DFT results

formula & space group & case & theory & remark & VBM depth below vacuum [eV] & experiment \\
\hline
ordered Sn0.4Ge0.2Si0.4 & C2/m & (1 0 0) face, 10.4 Å slab, dangling bonds saturated with H & DFT (PBEsol) & - & 4.07 & - \\
Cu2GeS3 & Imm2 & (0 1 0) face, 11.0 Å thin film & r2SCAN meta-GGA & - & 4.77 & - \\
stishovite (O2Si) & P42/mnm & (1 0 0) face, 8.4 Å thin film & r2SCAN meta-GGA & - & 9.10 & O2Si (amorphous): ionisation energy = 9.4 eV \\
GeSi5 & P21/m & (010) surface, 3.9 Å film, hydrogen-capped & mBEEF & - & 5.55 & - \\
C4CaO4 & I41/amd & (1 1 0) face, 9.7 Å thin film & TASK & - & 7.14 & - \\
Ba4BrSbTe2 & I4/mmm & (1 0 0) face, 6.9 Å thin film & DFT-LDA & - & 3.64 & - \\
AgIIn2Te3 & Cm & (0 1 0) face, 11.1 Å thin film & HSE06 hybrid DFT & - & 5.40 & - \\
InGaNSb & Pmn21 & (100) surface, 9.6 Å film & GAM & - & 4.61 & - \\
Cd3MgS6Zn2 & - & thin film exposing the (10-10) face, approximately 12 Å in thickness, {11-20}-oriented in the parent hexagonal frame, oxygen in place of the outermost sulfur & r2SCAN meta-GGA & - & 6.16 & - \\
F6GeSr & R-3m & (11-20) face, 10.7 Å thin film & r2SCAN meta-GGA & - & 9.81 & - \\
GeI2 & P-3m1 & sheet, 4 layers & DFT-LDA & - & 5.71 & - \\
ordered Mg0.2Zn0.8S0.6Te0.4 & R3m & (11-20) face, 8.0 Å thin film & DFT-LDA & - & 5.82 & - \\
3R-AlCuO2 & - & (11-20) face, 5.7 Å thin film & r2SCAN meta-GGA & - & 4.71 & - \\
Sb2Zn & P21/c & (1 0 0) face, 9.8 Å thin film & HSEsol+SOC & - & 4.68 & - \\
PtSSe & P-3m1 & ultrathin sheet, 3 ML & r2SCAN+rVV10 & doubtful & 5.08 & - \\
Ge2Si & P21 & (1 0 0) face, 11.7 Å slab, dangling bonds saturated with H & TPSS & - & 4.96 & - \\